Calculated properties

Crystal  Symmetry  System  Functional  Remark  Result
SiHBr3 adsorbed on Si-terminated C49-TiSi2(021) (axes a < c < b)  -  -  detailed balance with unit sticking on r2SCAN+rVV10//rev-vdW-DF2  the same calculation in rev-vdW-DF2 missed its lab check on binding energies  log10 of the rate constant for desorption in s⁻¹ at 200 °C 12.9; log10 of the rate constant for desorption in s⁻¹ at 300 °C 13.5; log10 of the rate constant for desorption in s⁻¹ at 400 °C 13.8
bixbyite In2O3  -  N interstitial, charge 0, spin 1/2, about C1 symmetry, nucleus: In with 5 O at 2.11 to 2.21 Å and 1 N at 2.40 Å, 2.4 Å from the atom with the most spin  DFT-HSE06  the isotropic part lacks core polarization  A_iso(¹¹⁵In) 198 MHz; b(¹¹⁵In) (A∥ = a + 2b) 19.8 MHz
BaSi2  P6/mmm  r2SCAN-optimized geometry  LAK + Boltzmann transport with a constant relaxation time  the same calculation in r2SCAN missed its lab check on Hall coefficients for a constant mean free path; the lattice has imaginary phonons at 295 K in one or more functionals; so anisotropic that a polycrystal's value can lie far from the mean  ordinary low-field Hall coefficient RH for B ∥ a at 295 K (negative for electrons) -1.63 ×10⁻¹⁰ m³/C; initial slope dρ_H/dB of the ordinary Hall resistivity at 295 K for B ∥ c (negative if electron-like) -1.05 ×10⁻¹⁰ m³/C; ordinary Hall effect (OHE) coefficient averaged over orientations at 295 K (weak field, negative for electrons) -1.44 ×10⁻¹⁰ m³/C
D022 Al3V  -  r2SCAN-optimized geometry  DFT-r2SCAN  -  resistivity–mean free path product for transport along a, constant-λ approximation 113 ×10⁻¹⁶ Ω m²; ρ₀λ product along c (constant mean free path approximation) 64.3 ×10⁻¹⁶ Ω m²; resistivity times electron mean free path (same λ for all states, from the directional mean of the conductivity) 90.1 ×10⁻¹⁶ Ω m²
H_i in a-In-Ga-Zn-O (In:Ga:Zn = 1:1:2)  -  charge +1, H bonded to an O whose neighbours are Zn at 1.96 Å, Zn at 2.00 Å, In at 2.29 Å, next O at 1.52 Å from the H  DFT-r2SCAN  a learned potential made the glass; this method's wavenumbers just missed their lab check  harmonic wavenumber of the O–H stretching mode 2629 1/cm; interatomic distance of the O–H bond 1.020 angstrom; net Bader charge of H 0.63 e
gaseous RhCp2⁻  -  triplet, anion of: bis(cyclopentadienyl)rhodium  ωB97X-D3(BJ)  -  shortest Rh–C bond length (central atom to ligand) 2.366 angstrom; longest Rh–C distance from the central atom to a ligand 2.491 angstrom; Cg–Rh–Cg angle (Cg = Cp ring centroid) 180 deg
one adsorbed Au atom on the bare (100) surface of TaC  -  not reacted with the substrate  DFT-PBEsol  the same calculation in r2SCAN+rVV10 missed its lab check  atomic binding energy to the surface, referenced to the atom in vacuum (positive if bound) 2.82 eV
(Sc, Ta) co-doped monoclinic HfO2 (P21/c) with 12.5% Sc and 12.5% Ta on the cation sites  -  zero stress, one Hf24Sc4Ta4O64 special quasirandom structure (SQS)  HSE06 on r2SCAN+rVV10 geometries  not checked against measurements  E − E_Pca2_1 -69.0 meV per formula unit
BN  F-43m  tin replacing nitrogen at the intrinsic stacking fault on the (111) plane, charge state -1  DFT-r2SCAN  not checked against measurements  dopant segregation energy at the site closest to the fault plane, taken from the side of the polar fault with the lower dopant energy, negative values meaning segregation is favored -0.439 eV
gaseous LaF  -  name: lanthanum monofluoride  ωB97X-D3(BJ)  -  stockholder (Hirshfeld) charge on La 0.36 e; stockholder (Hirshfeld) charge on F -0.36 e
Si  -  C–O complex (C_i–O_i), q = 0, point group Cs  PBEsol at r2SCAN's lattice  -  ⟨d(C–Si)⟩ (defect C, 3 neighbors, 64-site cell, 1 k-point) 1.783 angstrom; ⟨d(O–Si)⟩ (defect O, 2 neighbors, 64-site cell, 1 k-point) 1.769 angstrom
cubic Y2O3  -  B substitutional on Y, substitutional site 8a, coordination number 6 with O ligands, mean bond length at the site 2.28 Å  r2SCAN with HSE06 band edges + a polaron self-interaction correction  -  ZPL (e⁻ capture at q = +1) 4.28 eV; Franck-Condon shift dFC for capture of an electron by a center of charge +1 1.12 eV; mean energy of the phonons coupled to electron capture by a center of charge +1 49 meV; HR factor S, lower limit (e⁻ capture, charge state +1) 22.7; classical energy barrier to non-radiative electron capture by the defect in charge state +1 2.23 eV; PL FWHM (300 K, electron capture, initial charge +1) 0.64 eV
pair of neutral Zr and I atoms in vacuum  -  lowest state found, E(AB) − E(A) − E(B)  scalar-relativistic r2SCAN  not checked against measurements  interatomic potential energy U(r) at r = 0.35 Å 8304.3 eV; interatomic potential energy U(r) at r = 0.4 Å 5695.2 eV; interatomic potential energy U(r) at r = 0.45 Å 4080.2 eV; interatomic potential energy U(r) at r = 0.5 Å 3034.5 eV; interatomic potential energy U(r) at r = 0.6 Å 1757.3 eV; interatomic potential energy U(r) at r = 0.7 Å 1031.2 eV
2-cation-layer free-standing (0001) slab of hexagonal wurtzite GaN (P63mc)  -  2×2 supercell, 3 OH⁻ adsorbed on the positive surface and as many H⁺ on the negative surface per 35 Å² cell  LDA on r2SCAN+rVV10 geometries  not checked against measurements; sensitive to the arrangement of H  vacuum level of the positively polarized surface relative to the negatively polarized surface 2.32 eV
rutile TiO2 with 1 Mg for Ti and 1 O vacancy in 8 formula units  -  lowest arrangement found, (001) film at +2% biaxial strain, space group Cm, the ideal rutile cell's axes a ≤ b, single domain at 0 K and fixed strain  DFT (LDA)  the same calculation in r2SCAN+rVV10 missed its lab check; functionals disagree on whether it's polar; undoped rutile TiO2 comes out much too soft  out-of-plane dielectric constant between fields of ±1 MV/cm 100; change in out-of-plane polarization from 0 to 1 MV/cm, for the stiffer sign of the field 8.51 μC/cm²; capacitive energy density at 1 MV/cm (E ⊥ film plane, stiffer bias direction) 4.08 J/cm³
excess Cu atom in non-crystalline Zr2Al2O7  -  averaged over cells with only the lowest-energy site of each counted  HSE06 on r2SCAN geometries  not checked against measurements; a learned potential made the glass  E(2+/1+) - E_VBM 2.62 eV
hafnon (HfSiO4)  -  Si vacancy, charge -2, spin 1, about C2 symmetry, nucleus: Hf with 8 O at 2.05 to 2.27 Å, 2.05 Å from the atom with the most spin, mean of 2 alike  DFT-HSE06  this charge is never the stable one  N↑ − N↓ in the atom's Voronoi cell -0.004 electrons; integrated p spin density inside the atomic PAW sphere 0.001 electrons; Nd↑ − Nd↓ in the atom's PAW sphere -0.004 electrons
TiP2  Pnma  r2SCAN structure, axes b < a < c  LAK  -  areal ballistic conductance for transport normal to the (001) plane 0.118 ×10¹⁵ S/m²; areal ballistic conductance for transport normal to the (100) plane 0.194 ×10¹⁵ S/m²; areal ballistic conductance for transport normal to the (010) plane 0.206 ×10¹⁵ S/m²; areal ballistic conductance for transport normal to the (110) plane 0.207 ×10¹⁵ S/m²; areal ballistic conductance for transport normal to the (101) plane 0.177 ×10¹⁵ S/m²; areal ballistic conductance for transport normal to the (011) plane 0.196 ×10¹⁵ S/m²
ScCuGe  P-62m  r2SCAN structure  DFT-PBEsol  -  areal ballistic conductance for transport normal to the (0001) plane 0.199 ×10¹⁵ S/m²; areal ballistic conductance for transport normal to the (10-10) plane 0.117 ×10¹⁵ S/m²; areal ballistic conductance for transport normal to the (11-20) plane 0.113 ×10¹⁵ S/m²; areal ballistic conductance for transport normal to the (10-11) plane 0.179 ×10¹⁵ S/m²
protonolysis reaction SiF4(g) + N2H4(g) → SiF3NHNH2(g) + HF(g)  -  -  transition-state theory with Eckart tunneling on PBE0-D3(BJ)//ωB97X-D3(BJ)  the same calculation in ωB97M-V missed its lab check on rates  log₁₀[k∞(100 °C)/(cm³ molec⁻¹ s⁻¹)] -26.8; log₁₀[k∞(200 °C)/(cm³ molec⁻¹ s⁻¹)] -24.0; log₁₀[k∞(300 °C)/(cm³ molec⁻¹ s⁻¹)] -22.1; log₁₀[k∞(400 °C)/(cm³ molec⁻¹ s⁻¹)] -20.7
breaking of the Ga-P bond in a cluster model of GaP, Ga(OH)2(H2O)-PH2, on reaction with OH⁻ in the aqueous phase  -  4 additional explicit water molecules, 1 M etchant, hydrolysis  ωB97M-V/C-PCM//B3LYP-D4  this method missed its lab check; the vibrations don't confirm a saddle; the metal has fewer neighbors than in many solids, so may react far more easily than its film; the metal may hold too few waters; ωB97M-V's barriers on metals are below measured ones  free energy of activation ΔG_act (25 °C, max. rise from reactants or any prior minimum) 94.4 kJ/mol; log10 of the reaction rate per bond in 1/s from the Eyring equation at 25 °C with 1 M etchant -3.7
step NH3* + O* → NH2* + OH* on Ru(0001) with a preadsorbed O coverage of 7.9 nm⁻²  -  surface cell area 1.02 nm²  optB88-vdW//rev-vdW-DF2  the same calculation in rev-vdW-DF2 missed its lab check on clean surfaces' barriers; a lower minimum lies just before the saddle; no saddle was found on the path  barrier along the proposed path, relative to the separately adsorbed reactants 1.15 eV
amorphous SiO2 film surface with an areal OH density of 4.1/nm²  -  reaction O-H* + Hf(NMe2)4 → O-Hf(NMe2)3* + HNMe2 (Hf(NMe2)4 = tetrakis(dimethylamido)hafnium) at a full inhibitor layer of butylphosphonic acid (bound by BuPO3H2 + OH* → PC4H10O3* + H2O; 3.4 per nm²), less one molecule per cell,, 1.45 nm² supercell  ωB97M-V//r2SCAN+rVV10  not checked against measurements; a higher saddle may lie on the way; an unconfirmed saddle; one patch of a glass that a learned potential made; the slab has a lower form  energy of the transition state with respect to the separated reactants -1.35 eV; surface reaction barrier starting from the adsorbed state 0.19 eV
one W atom on free-standing monolayer 1H-WS2 with O in place of one S of the upper face  -  -  RPBE on r2SCAN+rVV10 geometries  the same calculation in r2SCAN+rVV10 missed its lab check  transition-state energy relative to the isolated atom, for passage through the sheet 1.39 eV; energy change from an adatom on the pristine sheet to the transition state for crossing the sheet 2.20 eV
amorphous In-Ga oxide (In:Ga = 1:1)  -  O atom (neighbours Ga at 1.84 Å (which has 4 O), In at 2.08 Å (6 O), In at 2.10 Å (5 O); 2.47 Å from the defect) at an O vacancy (charge 0; the missing O was bonded to 3 In and 1 Ga; nearest metals Ga at 1.7 Å, In at 2.0 Å, In at 2.5 Å, In at 2.7 Å and In at 3.2 Å)  LAK with a full core hole on r2SCAN geometries  such values missed their lab check; a learned potential made the glass; it may ionize in a larger cell  E_onset(with defect) − E_onset(without defect) for the same atom's O K-edge absorption -0.44 eV; shift in the center of gravity of the O K-edge absorption relative to the same atom without the defect -0.12 eV
amorphous In-Ga-Zn-O (In:Ga:Zn = 1:3:2)  -  Ga atom (neighbours O at 1.78, 1.81 and 1.83 Å; nearest metal In at 2.95 Å; 3.72 Å from the defect) at an O vacancy holding one H (charge 0; as H on metal; the missing O was bonded to 1 In, 1 Ga and 1 Zn; nearest metals Zn at 1.9 Å, In at 2.2 Å, Ga at 2.9 Å, Zn at 3.3 Å and Zn at 3.7 Å)  DFT-r2SCAN  not checked against measurements; a learned potential made the glass; this method's Ga and In couplings were 30 to 70% too small in two measured radicals; the isotropic part lacks core polarization; this form is never the stable one in HSE06  Fermi contact term of the ⁶⁹Ga nucleus 527 MHz; smallest-magnitude ⁶⁹Ga A-tensor principal value 477 MHz; ⁶⁹Ga HFC tensor principal value of intermediate magnitude 480 MHz; ⁶⁹Ga hyperfine coupling Azz (largest-magnitude principal value) 624 MHz
RuAl  Pm-3m  free-standing (111) slab, 0.78 nm thick,, thickness 9 atomic layers, two Al-terminated surfaces, plus an ordered top-side N adlayer, areal density 6.5 at./nm², T = 300 K, I ∥ [10-1]  PBEsol on rescaled r2SCAN geometries  not checked against measurements  width-normalized ballistic conductance 4.68 G₀/nm; ballistic conductance per unit cross-sectional area 0.469 ×10¹⁵ S/m²; area-normalized ballistic conductance relative to bulk 0.342; conductivity relative to bulk at the same constant relaxation time 0.156; fraction of the adsorbate-free film's ballistic conductance along the same lattice direction 0.902
bare a-Al2O3  -  reaction Al* + 3 HCl(g) + 2 PMe3(g) → Al vacancy holding 3 H + AlCl3(PMe3)2(g) at a top Al atom (originally bonded to 3 O), 1.11 nm² surface cell  ωB97M-V//r2SCAN+rVV10  not checked against measurements; one patch of a glass that a learned potential made  overall reaction energy, normalised to the number of atoms removed -4.31 eV
aqueous [Cu(H3SiO4)(OH)(H2O)3]  -  square pyramidal, doublet, ligand bound by 1 O, protonated at O ×3; ligand, in any protonation state: silicate  ωB97M-V/SMD//B3LYP-D4 with no outer waters  -  intrinsic atomic orbital (IAO) charge of the Cu atom 1.41 e; intrinsic atomic orbital (IAO) charge of the H3SiO4 ligand -0.89 e; average intrinsic atomic orbital (IAO) charge per coordinated water molecule 0.05 e; IAO charge on the hydroxide ligand -0.67 e; IAO partial charge of the most positively charged hydrogen atom 0.436 e; Cu atomic spin density 0.73
N_O defect in melt-quenched amorphous InGaZnO4 (quench rate: 3 K/ps)  -  averaged over sites  HISS  a learned potential made the glass; not checked against measurements, and a related check on crystals missed; a single hole may be bound too weakly  donor ionization energy (1+/0) 1.48 eV; E_CBM - E(0/1−) 1.25 eV; E(1+/0) - E_VBM 2.04 eV; acceptor ionization energy (0/1−) 2.27 eV
GaP  -  H interstitial, charge state -1, free-carrier scattering neglected, defect concentration 1 × 10²⁰ cm⁻³  HSE06 (partly with r2SCAN force constants) + T-matrix and Boltzmann transport  the same calculation in r2SCAN missed its lab check on dopants that give free carriers; the defect's scattering is probably a little low  mean phonon relaxation rate due to defect scattering at 0.5 THz 0.014 ns⁻¹; mean phonon relaxation rate due to defect scattering at 1 THz 0.30 ns⁻¹; mean phonon relaxation rate due to defect scattering at 1.5 THz 4.4 ns⁻¹; mean phonon relaxation rate due to defect scattering at 2 THz 190 ns⁻¹; mean phonon relaxation rate due to defect scattering at 3 THz 55 ns⁻¹
the gas-phase ligand exchange SiH(CH3)3 + SiH2Cl2 → SiHCl(CH3)2 + SiH2ClCH3  -  -  ωB97X-D3(BJ)  -  change in entropy from reactants to products at 298 K and 1 bar 14.9 J/(mol K); change in zero-point energy on reaction 0.2 kJ/mol